antipolar orthorhombic (Pbca) HfO2 with Sc on 3.12% of the cation sites and H on 1.56% of the anion sites, stress-free, one quasi-random Hf31ScO63H cell | r2SCAN+rVV10 | Sc effective coordination number: 7.0 | average bond length of Sc: 2.151 angstrom | Hf effective coordination number: 6.9 | average bond length of Hf: 2.133 angstrom | O effective coordination number: 3.5 | average bond length of O: 2.131 angstrom